Computed values

Formula  Space group  System  Method  Theoretical smallest direct gap [eV]
VFr2OF5  No. 107  -  r2SCAN+rVV10  3.291
ordered Sn0.2Ge0.8S0.4Se0.6  No. 160  (11-20) slab, 3.9 Å thick film  LDA  0.971
Cs2TeI4  I4/mmm  (101) surface, 6.4 Å film  WC  1.712
Pt3SnS8  No. 10  nanosheet, 1-layer slab  r2SCAN+D3(BJ)  1.842